Computed values

orthorhombic Al8 Pt3 Ti1 [C222, no. 21]
functional: PET-OMat-S (machine-learned potential)
lowest Γ-point phonon frequency excluding acoustic modes (imaginary reported as negative): -47.04 cm-1

TiO2(B) [C2/m], +2% uniaxial strain along [010], other dimensions held
functional: PBE
conduction-band effective mass: 2.23 m_0
expt.: unstrained TiO2 (anatase, I41/amd): electron mass = 1 m_e (approximate)

PtNiCu2Al4 [Pmmm], -3% biaxial strain in the (001) plane, other dimensions held
functional: PBE
average nearest-neighbour interatomic distance: 2.518 Å
min. Al–1NN distance: 2.495 Å
longest Al bond length in the first coordination shell: 3.161 Å

FePt3 [P4/mmm], at 1.5 GPa
functional: PBEsol
dilatation ΔV/V: -0.557 %